DFT results

With HSE06 (partly with r2SCAN force constants) + T-matrix and Boltzmann transport, we obtain for Pd replacing C in zinc-blende SiC (charge +2, no free-carrier scattering, 1e20 defects/cm³) (remark: the same calculation in r2SCAN missed its lab check on dopants that give free carriers; the defect's scattering is probably a little low; may not be converged in the phonon mesh; from a small supercell, whose images affect the defect strongly) a lattice thermal conductivity at 300 K (free paths limited by boundaries to 20 nm) of 30.3 W/(m K), a lattice thermal conductivity at 300 K (free paths limited by boundaries to 100 nm) of 68.8 W/(m K) and a lattice thermal conductivity at 300 K (free paths limited by boundaries to 1000 nm) of 123 W/(m K).